formula  case  method  remark  result
OH-terminated amorphous SiO₂ (4.1 OH nm⁻²)  reaction AlH3(NMe3) → AlH3* + NMe3 (AlH3(NMe3) = trihydrido(trimethylamine)aluminium) at a full inhibitor layer of (dimethylamino)trimethylsilane (bound by SiMe3(NMe2) + H* → SiC3H9* + C2H7N; 2.8 per nm²), cell footprint 1.45 nm²  ωB97M-V//r2SCAN+rVV10  not checked against measurements; one patch of a glass that a learned potential made; the slab has a lower form  ΔE_r for non-interacting reactants going to non-interacting products 0.58 eV
bare W(110) surface  reaction [C8H17S]* + Mo(CO)6 → [C8H17S]Mo(CO)5* + CO at a full inhibitor layer of 1-octanethiol (bound by OctSH → C8H17S* + ½ H2; 6.1 per nm²), lateral cell area 1.48 nm², under 10 Pa of gas  transition-state theory on rev-vdW-DF2//r2SCAN+rVV10  not checked against measurements; from a constrained structure, not a true saddle; with estimated vibrations  activation energy of the reaction from the adsorbed state, from the local Arrhenius slope at 250 °C 4.78 eV; lg(k/s⁻¹) for the reaction starting from the adsorbed state, 250 °C -36.1; log10 of the reaction probability at 250 °C -51.2
bare Cu(111)  reaction RuCpEt(CO)2 → Ru(C5H5)Et(CO)* + CO* (RuCpEt(CO)2 = dicarbonyl(cyclopentadienyl)(ethyl)ruthenium) at a full inhibitor layer of butanethiol (bound by BuSH → C4H9S* + ½ H2; 6.1 per nm²), less one molecule per cell,, 1.48 nm² cell, gas at 10 Pa  transition-state theory on r2SCAN+rVV10  not checked against measurements; the product can fall back, so it assumes a further step that takes 1 s; with estimated vibrations  log10 of the net turnover frequency in s⁻¹ at 150 °C, neglecting competing reactions -38.3; log10 of the net turnover frequency in s⁻¹ at 250 °C, neglecting competing reactions -33.7; log10 of the net turnover frequency in s⁻¹ at 350 °C, neglecting competing reactions -30.5
OH-terminated amorphous HfO₂ (6.7 OH nm⁻²)  reaction O-H* + InCp → O-In* + CpH (InCp = (cyclopentadienyl)indium), lateral cell area 1.19 nm², under 10 Pa of gas  transition-state theory on r2SCAN+rVV10  not checked against measurements; one patch of a glass that a learned potential made  Arrhenius activation energy for product desorption into the gas phase at 250 °C 0.36 eV; log10 of the attempt frequency for desorption of the volatile product in s⁻¹ at 250 °C 16.0; log10 k in s⁻¹ for the product desorption step at 250 °C 12.5